DFT results

r²SCAN run on monoclinic silver(I) carbonate finished: average distance from C to its 3 nearest neighbors = 1.293 angstrom
r²SCAN run on Hf2B3C [#44] finished: average distance from C to its 3 nearest neighbors = 1.732 angstrom